First-principles data

Crystal  Case  Method  Remark  Arrhenius activation energy of the reaction from the adsorbed state (250 °C) [eV]  Log10 of the rate constant of the reaction from the adsorbed state in s⁻¹ (250 °C)  Log10 of the reverse rate constant in s⁻¹ (250 °C)  Log10 of the reaction probability per collision (250 °C)
amorphous SiO2 with 4.1 OH per nm²  reaction O-H* + MoCp2H2 → O-MoH(C5H5)2* + H2 (MoCp2H2 = bis(cyclopentadienyl)dihydridomolybdenum) at a full inhibitor layer of bis(dimethylamino)dimethylsilane (bound by SiMe2(NMe2)2 + H* → SiC4H12N* + C2H7N; 2.1 per nm²), less one molecule per cell,, 1.45 nm² cell, gas at 10 Pa  transition-state theory on ωB97M-V//r²SCAN+rVV10  not checked against measurements; a spectator ligand has slipped on or left its metal; includes a rearrangement of the surface; one patch of a glass that a learned potential made; the reference layer relaxed to a lower form; the slab has a lower form; with estimated vibrations  2.74  -13.6  -11.1  -23.3